{"compound": "La₂NbO₅", "space_group": "#87", "system": "Fe incorporated on the Nb sublattice, 1 out of 4", "method": "DFT (r2SCAN)", "cell spin magnetic moment [Bohr magnetons]": 3, "largest on-site spin moment [Bohr magnetons]": 2.467}
{"compound": "Ge₂SnTe₃", "space_group": "#156", "method": "HISS", "theoretical minimum vertical band gap [eV]": 0.995}
{"compound": "GaNiV₄", "space_group": "#65", "system": "(100) slab, d_slab = 9.8 Å", "method": "r2SCAN+rVV10", "surface formation energy [J/m²]": 2.79}
{"compound": "NiAs-type palladium monotelluride", "method": "hybrid DFT (HSE06)", "density of states N(E) averaged over approximately EF ± 0.4 eV [states/eV per atom]": 0.412}
{"compound": "Al₄Fe₇Ge₆", "space_group": "#229", "system": "Sn incorporated on the Al sublattice, 1 out of 8", "method": "DFT (PBEsol)", "density of states N(E) averaged over approximately EF ± 0.4 eV [states/eV per atom]": 0.610, "spin polarization ratio near the Fermi energy [%]": -64.23, "cell spin magnetic moment [Bohr magnetons]": 16.68, "largest on-site spin moment [Bohr magnetons]": 1.606}
{"compound": "Bi₂Pd₅Sr", "system": "thin film exposing the (001) face, about 12 Å thick, orientation given in the ordered crystal's axes, with arsenic in place of the outermost bismuth", "method": "SCAN+rVV10", "workfunction [eV]": 4.87}
{"compound": "AgGa₂Rh₂", "space_group": "#127", "system": "(100) slab, d_slab = 7.1 Å", "method": "hybrid DFT (HSE06)", "density of states N(E) averaged over approximately EF ± 0.2 eV [states/eV per atom]": 0.365}
{"compound": "AlAu₄In₃Ti₄", "space_group": "#44", "method": "DFT (r2SCAN)", "polycrystalline shear modulus in the Voigt-Reuss-Hill approximation [GPa]": 48.89, "Young's modulus (Voigt–Reuss–Hill average) [GPa]": 130.2, "excess enthalpy over a mechanical mixture of P63/mmc TiAuAl and P63/mmc TiAuIn [meV per atom]": 6.174, "Poisson's ratio (Voigt–Reuss–Hill average)": 0.332, "speed of sound (longitudinal, polycrystalline) [km s⁻¹]": 4.311, "S-wave velocity of the polycrystalline material [km s⁻¹]": 2.164}
{"compound": "Co₇Ge₃Si₃Zr₄", "space_group": "#160", "system": "neutral vacant Co site (6-fold site), 34-atom cell, chemical potentials of the pure elements", "method": "DFT (LDA)", "remark": "doubtful: it includes the strain energy of another functional's geometry", "E_form [eV]": 2.53}
{"compound": "CSi₅", "space_group": "#10", "system": "neutral Si self-interstitial, 24-atom supercell", "method": "DFT (r2SCAN)", "density of states N(E) averaged over approximately EF ± 0.4 eV [states/eV per atom]": 0.125}
{"compound": "Ca₅Ga", "space_group": "#123", "method": "SCAN+rVV10", "remark": "doubtful: it includes the strain energy of another functional's geometry", "ΔEf [eV/atom]": -0.16}
{"compound": "Ba₃MnO₆Sb₂", "space_group": "#164", "system": "(101̄0) slab, d_slab = 5.0 Å", "method": "DFT (PBEsol)", "workfunction [eV]": 3.49}
{"compound": "CuHLiPS₄", "space_group": "#1", "method": "PET-OMAD-S (machine-learned potential)", "bulk modulus [GPa]": 32}
{"compound": "Co₂Pt", "space_group": "#139", "system": "(110) slab, d_slab = 3.7 Å", "method": "DFT (r2SCAN)", "surface formation energy [J/m²]": 2.14}
{"compound": "Pt13Ag3", "space_group": "P-6m2", "system": "neutral Ag vacancy (site 1 of 2), 48-atom cell", "method": "DFT (r2SCAN)", "mean radial displacement of the defect's first coordination shell (positive outward) [angstrom]": -0.079, "largest host-atom relaxation distance [angstrom]": 0.088}
{"compound": "CdMg₃S₄", "space_group": "#215", "method": "PBEsol0", "bulk modulus [GPa]": 63}
{"compound": "Mg3Y3IrPt2", "space_group": "P31m", "system": "neutral Ir interstitial, 27-atom cell, from the pure elements", "method": "r2SCAN+rVV10", "E_form [eV]": 1.88}
{"compound": "Ca2AuGe2", "space_group": "C2/m", "system": "(010) surface, 6.6 Å film", "method": "PET-MAD-S 1.6 (machine-learned potential)", "surface formation energy [J/m²]": 1.07}
{"compound": "ScHfGa6", "space_group": "P4/mmm", "system": "neutral Sc vacancy, 32-atom cell, from the pure elements", "method": "hybrid DFT (HSE06)", "remark": "doubtful: it includes the strain energy of another functional's geometry", "E_form [eV]": 2.20}
{"compound": "SnTe₃", "space_group": "#123", "system": "(110) slab, d_slab = 18.9 Å", "method": "DFT (r2SCAN)", "density of states N(E) averaged over approximately EF ± 0.2 eV [states/eV per atom]": 0.392}
{"compound": "PbCdSnTe3", "space_group": "Imm2", "system": "(100) surface, 4.4 Å film", "method": "DFT (PBEsol)", "E_vac − E_CBM [eV]": 3.72}
{"compound": "Cd3Zn2Se4Te", "space_group": "Imm2", "system": "neutral Se vacancy (next to 3 Cd and 1 Zn), 30-atom cell, from the pure elements", "method": "DFT (PBEsol)", "remark": "doubtful: it relaxed to a cell whose proportions differ from the given one's by over 8%", "E_form [eV]": 2.54}
{"compound": "Cd₂H₂O₃", "system": "neutral vacant H site in a sheet, 28-atom supercell", "method": "DFT (r2SCAN)", "cell spin magnetic moment [Bohr magnetons]": 1, "largest on-site spin moment [Bohr magnetons]": 0.455}
{"compound": "Sc₂SiTe", "space_group": "#166", "system": "(101̄0) slab, d_slab = 5.7 Å", "method": "r2SCAN+SOC", "workfunction [eV]": 3.34}
{"compound": "BNi₂Rh₄Ti₂", "space_group": "#139", "method": "hybrid DFT (HSE06)", "density of states N(E) averaged over approximately EF ± 0.2 eV [states/eV per atom]": 0.492}
{"compound": "As₂CoRh", "space_group": "#11", "system": "(010) slab, d_slab = 5.3 Å", "method": "r2SCAN-L", "remark": "doubtful: it includes the strain energy of another functional's geometry", "surface formation energy [J/m²]": 1.20}
{"compound": "F₆RuTl", "space_group": "#166", "system": "(112̄0) slab, d_slab = 11.6 Å", "method": "DFT (PBEsol)", "E_vac − E_CBM [eV]": 6.99}
{"compound": "A15 CoV₃", "system": "As incorporated on the Co sublattice, 1 out of 8", "method": "hybrid DFT (HSE06)", "remark": "doubtful: the average over energy may be far from the value at the Fermi level itself, and can even change the other way", "density of states N(E) averaged over approximately EF ± 0.4 eV [states/eV per atom]": 0.574}
{"compound": "Hf₃P", "space_group": "#63", "system": "(010) slab, d_slab = 10.2 Å", "method": "r2SCAN+SOC", "density of states N(E) averaged over approximately EF ± 0.2 eV [states/eV per atom]": 0.888}
{"compound": "AuCuHfTi", "space_group": "#99", "method": "MACE-MPA-0 (machine-learned potential)", "bulk modulus [GPa]": 151}
{"compound": "CsTe", "space_group": "#55", "system": "Ba incorporated on the Cs sublattice, 12.5% Ba doping", "method": "B1WC", "theoretical max. energy gap near EF [eV]": 0.814, "theoretical electronic gap between occupied and empty levels [eV]": 0.000, "cell spin magnetic moment [Bohr magnetons]": 1, "largest on-site spin moment [Bohr magnetons]": 0.140}
{"compound": "Mo₃NbV", "space_group": "#63", "method": "BEEF-vdW", "density of states N(E) averaged over approximately EF ± 0.2 eV [states/eV per atom]": 0.570}